InLaOSe<sub>2</sub> (space group No. 39) / MS1 / volume: 23 Å³ per atom